| Compound | Symmetry | System | Method | Substitutional energy [eV] |
|---|---|---|---|---|
| Tl2GeF6 | Fm-3m | O substituting for F, 1 in 24 | SevenNet-0 (machine-learned potential) | 2.67 |